{"formula": "dysprosium iridium copper germanide DyIrCuGe2", "sg": "P4/nmm", "xc": "DFT (PBE)", "formation energy [eV/atom]": -0.60}